Simulation summary

AgHS (Aem2, no. 39); r2SCAN+D3(BJ) (remark: doubtful); b-axis lattice constant: 7.427 Å
tellurium dioxide (TeO<sub>2</sub>) (C2, no. 5); PBEsol; b-axis lattice constant: 4.736 Å; length of lattice vector c: 5.364 Å; calculated density: 5.935 g cm⁻³; conventional unit cell angle β: 94.94 deg [experimental value: TeO2 (tetragonal 422, P41212): density = 5990 kg/m³]